Simulation summary

Calculations on Ta5Mo [C2/m] with HSE06 hybrid DFT yield a calculated band gap of 0.0 eV.
With r2SCAN meta-GGA, we obtain for MnCuYGe₂ [I4̄m2, No. 119] (-1.5% [110] uniaxial strain) a net magnetic moment of 0.7 μB/atom.
With PET-OMat-S (machine-learned potential), we obtain for NiRhAl2 [R3m] (on the lattice of NiAgAl2) a lowest optical phonon at the zone centre (negative if imaginary) of 64.23 cm⁻¹.
Calculations on Rb2MgGeTe4 [I-42m] (+0.8% biaxial strain in the (100) plane) with DFT-LDA yield a volume of 33 Å³/atom.
Calculations on Nb4C3N [Cmmm] with r²SCAN+SOC yield a formation energy of -0.8 eV/atom.
Calculations on TaSc₂LiO₆ [R3, No. 146] (+2.25% isotropic strain within the (0001) plane) with QSGW yield a calculated band gap of 7.5 eV.
Calculations on CrHf₂N₃ [Immm, No. 71] ((001) biaxial strain, ε∥ = +1.5%, ε⊥ = 0) with MACE-MPA-0 (machine-learned potential) yield a lowest optical phonon at the zone centre (negative if imaginary) of 94.11 cm⁻¹.
With r²SCAN+SOC, we obtain for CuHf₂C [P6₃/mmc, No. 194] a formation energy of -0.5 eV/atom.
With r2SCAN meta-GGA, we obtain for Li₂RbSb [Amm2, No. 38] a volume of 31 Å³/atom.
Calculations on AlMg₃ [Fm3̄m, No. 225] with HSE06 hybrid DFT (remark: without LO-TO splitting) yield a highest zone-center phonon frequency of 254 cm-1.
With r²SCAN+rVV10, we obtain for FeTa₅ [P4/mmm, No. 123] (+2.4% isotropic strain within the (100) plane) a density of states within about 0.2 eV of the Fermi level of 0.880 states/eV per atom, a spin polarisation near the Fermi level of 8.00 %, a largest spin moment on one atom of 1.723 μB, an energy relative to the unstrained cell of 15.42 meV/atom and a mean in-plane stress, positive in tension of 5.790 GPa.
Calculations on VGa [Cmcm] with r²SCAN+rVV10 yield a density of states within about 0.2 eV of the Fermi level of 0.455 states/eV per atom and a mean Fermi velocity of 3.184 10⁵ m/s.
Calculations on MgCa₃O [Pm3̄m, No. 221] with DFT-LDA yield a formation energy of -1.3 eV/atom.
Calculations on GaNb₄C₂P [P6̄m2, No. 187] with HSE06 hybrid DFT yield a calculated band gap of 0.0 eV.
With DFT (PBEsol), we obtain for ordered Sc₀.₂Ga₀.₈N [I4/m, No. 87] a calculated smallest direct gap of 1.951 eV.
Calculations on ThNa₂Br₆ [P3̄1m, No. 162] with MACE-MPA-0+D3(BJ) (machine-learned potential) yield a shear modulus (Hill average) of 6.65 GPa, a Young's modulus (Hill average) of 16.86 GPa, an elastic constant C11 of 24.85 GPa, an elastic constant C12 of 6.71 GPa, an elastic constant C13 of 5.62 GPa and an elastic constant C33 of 23.10 GPa.
Calculations on LiHfIrPb [F-43m] with DFT-LDA yield a formation energy of -0.5 eV/atom.
With HSE06 hybrid DFT, we obtain for ordered RbCl₀.₂₅Br₀.₇₅ [Pm3̄m, No. 221] ([110] axis strained by +2.4%, remaining dimensions unchanged) (remark: without LO-TO splitting) a highest zone-center phonon frequency of 91 cm-1.
With PET-OMAD-S (machine-learned potential), we obtain for Al₂GaPN₂ [P3m1, No. 156] a shear modulus (Hill average) of 66.45 GPa, a Young's modulus (Hill average) of 171.9 GPa, an elastic constant C11 of 227.7 GPa, an elastic constant C12 of 100.6 GPa, an elastic constant C13 of 72.03 GPa and an elastic constant C33 of 304.7 GPa.
With r²SCAN+SOC, we obtain for Al₂In₄NP₅ [Pm, No. 6] (remark: doubtful: it includes the strain energy of another functional's geometry) a formation energy of -0.4 eV/atom.
Calculations on Sc₂GeTe [P6₃/mmc, No. 194] ([112̄0] axis strained by +3.6%, remaining dimensions unchanged) with DFT-LDA yield a density of states within about 0.2 eV of the Fermi level of 0.216 states/eV per atom.
Calculations on PbZr₃Ba₄O₁₂ [Im3̄m, No. 229] with DFT (PBEsol) yield a calculated band gap of 2.4 eV.
With PBEsol+D3(BJ), we obtain for MgGeP2 [I-42d] (+2.25% shear strain between [100] and [001]) (remark: without LO-TO splitting) a highest zone-center phonon frequency of 396 cm-1.
With DFT (PBEsol), we obtain for Pb₃Sn₃Si₂ [P3m1, No. 156] (remark: without LO-TO splitting) a highest zone-center phonon frequency of 401 cm-1.